Simulation summary

Nb3Se5 (space group P1, no. 1), Cl substituting for Se (ClSe) (site 4 of 10), 1 in every 30 substituted by BLYP → calculated gap between filled and empty levels 0.000 eV
YCoSn (space group Pnma), Al substituting for Co, 1 in 8 by PET-OMat-S (machine-learned potential) → substitution energy 0.11 eV